Computed values

tetragonal SiO$_{2}$ (110) (I-4), film thickness 18.8 Å; PBE; surface energy σ 1.59 J/m² [expt.: SiO2 (amorphous): mean surface energy 0.259 J/m² (296 K, heat of solution)]
rhombohedral Ba$_{2}$N (10-11) (R-3m), film thickness 10.1 Å; r²SCAN; surface energy σ 0.28 J/m²
orthorhombic BeCd$_{2}$SSe$_{2}$ (010) (Imm2), film thickness 12.3 Å; PBEsol (remark: doubtful: it includes the strain energy of another functional's geometry); surface energy σ 0.39 J/m²
chalcopyrite CuGaSe$_{2}$ (110) (I-42d), film thickness 4.0 Å; PBEsol; surface energy σ 0.37 J/m²
trigonal CoNiCu (11-20) (P3m1), film thickness 3.7 Å; PET-OMat-S (machine-learned potential); surface energy σ 2.19 J/m²
orthorhombic MoOS (100) (Cmmm), film thickness 10.4 Å; MACE-MPA-0 (machine-learned potential); surface energy σ -0.30 J/m²
tetragonal ordered Mg$_{0.5}$Cd$_{0.5}$Se (110) (I-42d), film thickness 8.5 Å; PBEsol; surface energy σ 0.41 J/m²
monoclinic W$_{2}$MoGeSi$_{5}$ (010) (Cm), film thickness 6.8 Å; PET-OMAD-S (machine-learned potential); surface energy σ 2.15 J/m²
cubic Fe (111) (Fm-3m), film thickness 5.9 Å; MEAM (force field); surface energy σ 2.06 J/m² [expt.: Fe (phase not stated): mean surface energy 2.1 J/m² (generally measured just below melting point)]
tetragonal Na$_{2}$BrF (110) (P4/mmm), film thickness 8.4 Å; PET-MAD-S 1.6 (machine-learned potential); surface energy σ -0.03 J/m²
monoclinic GaAl$_{2}$ (100) (C2/m), film thickness 7.0 Å; SevenNet-l3i5 (machine-learned potential); surface energy σ 0.44 J/m²
β-HgS (110) (F-43m), film thickness 10.4 Å; LAK (remark: doubtful: it includes the strain energy of another functional's geometry); surface energy σ 0.28 J/m²
monoclinic W$_{3}$Ge$_{2}$Si$_{4}$ (010) (C2/m), film thickness 4.6 Å; r²SCAN (remark: doubtful: it includes the strain energy of another functional's geometry); surface energy σ 1.97 J/m²
AuCu3-type LaBi$_{3}$ (111), film thickness 5.8 Å; vdW-DF2; surface energy σ 0.44 J/m²
rhombohedral AgAuSSe (11-20) (R3m), film thickness 8.0 Å; PET-OMat-S (machine-learned potential); surface energy σ 0.13 J/m²
GaAs (110), film thickness 22.0 Å; Tersoff (force field); surface energy σ 0.92 J/m² [expt.: surface energy 0.87 J/m² ((110) face, fracture energy, fracture experiments)]
rutile WO$_{2}$ (001) (P4$_{2}$/mnm), film thickness 6.7 Å; LDA (remark: doubtful: it includes the strain energy of another functional's geometry); surface energy σ 2.14 J/m²
monoclinic PdNiSi$_{2}$ (010) (P2$_{1}$/m), film thickness 10.1 Å; MACE-MPA-0 (machine-learned potential); surface energy σ 1.57 J/m²
RuCoNi (P21/m), (100) surface, 8.7 Å film; PBE (remark: doubtful: it includes the strain energy of another functional's geometry); surface energy σ 2.59 J/m²
anosovite-type Ta$_{3}$N$_{5}$ (001), film thickness 20.7 Å; PW91 (remark: doubtful: it includes the strain energy of another functional's geometry); surface energy σ 1.69 J/m²
Ni (001), film thickness 8.8 Å; SevenNet-0 (machine-learned potential); surface energy σ 1.98 J/m² [expt.: Ni (Fm-3m): mean surface energy 2.28 J/m²]
monoclinic ordered PbS$_{0.8}$Se$_{0.2}$ (100) (C2/m), film thickness 6.2 Å; r²SCAN; surface energy σ 0.47 J/m²
monoclinic InGaO3 (C2/m), (100) surface, 12.7 Å film; LDA (remark: doubtful: it includes the strain energy of another functional's geometry); surface energy σ 0.72 J/m²
cubic CaB$_{6}$ (110) (Pm-3m), film thickness 8.8 Å; r²SCAN; surface energy σ 3.14 J/m²